Simulation summary

[HSE06+D3] Mo3Se4Te4W in Pm: computed band gap Eg = 1.29 eV
[optB88-vdW] Hg2MgSSe4TeZn3 in Cm, superlattice, 1/1 stacking: computed band gap Eg = 0.35 eV
[HSE] FNdS in P4/nmm: computed band gap Eg = 2.08 eV; vs experimental value: optical gap = 2.6 eV (tetragonal, PbFCl type, diffuse reflectance)
[GGA-PBEsol] Mo2Nb3Ta2 in R-3m: computed band gap Eg = 0.00 eV
[WC] SSeTi2 in P-6m2, superlattice, 1/1 stacking: computed band gap Eg = 0.00 eV
[HSE] CGePb in I41md: computed band gap Eg = 0.00 eV
[r²SCAN] As2Ca2EuMg2P2Sr in Cm, superlattice, 1/1 stacking: computed band gap Eg = 0.00 eV
[HSE] L10 CoNi in P4/mmm, 1 + 1 superlattice: computed band gap Eg = 0.00 eV